Computed values

Calculations on the C-In pair (C_{O}–In_{Hf}) in monoclinic hafnia with HSE06 (remark: the host may rearrange around C_O–In_Hf(+5)) yield a metastable transition level above valence band (+5/+4) of 2.95 eV and a metastable transition level below conduction band (+5/+4) of 2.74 eV.